ωB97X-D3(BJ) predicts that the activated complex in the gas-phase protolytic reaction between SiH₂I₂ and H₂O₂ that yields SiH₂IOOH and HI (singlet pathway) has a breaking silicon–iodine bond distance of 3.01 angstrom, a Mayer bond order of the breaking Si–I bond of 0.46, a breaking hydrogen–oxygen bond distance of 1.10 angstrom, a Mayer bond order of the breaking H–O bond of 0.60, a length of the forming Si–O bond of 1.81 angstrom and a Mayer's bond order for the nascent silicon-oxygen bond of 0.81.